{"formula": "Y6AlSn", "sg": "P4/mmm", "xc": "r2SCAN", "calculated energy band gap [eV]": 0.00}